Simulation summary

- Sn₂Pt₃Pd₃Si in P-62m, (10-10) facet: RPBE (remark: on (10−10), nearest to Pd and Sn) RPBE activation energy for CO₂ dissociation from the gas phase 1.93 eV, transition-state energy E_TS for dissociative adsorption of CO₂ with the RPBE functional 1.93 eV, RPBE dissociative adsorption energy of CO₂ (adjacent fragments) 1.05 eV
- Ta₃Sb₅O₁₆ in P1: DFT-r2SCAN density ρ 7.07 g/cc, energy relative to the most stable decomposition products 55 meV per atom, E_coh 5.52 eV per atom